r2SCAN+rVV10 gives the reaction Ga-O + NH3 → Ga-NH2 + H-O of one molecule with one Ga-O bond in amorphous Ga2O3 network (reaction product at one 1.78 Å bond chosen for a low-energy saddle point, where the attacked Ga had 4 O neighbours and the leaving O had 2 Ga, its other bond lying at 140° to this one) (remark: a learned potential made the glass; other bonds change too; the attacked bond doesn't fully break) a Bader charge on the attacked Ga atom of 1.93 e, a Bader effective charge of the departing O atom of -1.32 e, a Bader charge of the molecule-derived N of -1.36 e and a q_Bader(transferred H) of 0.64 e.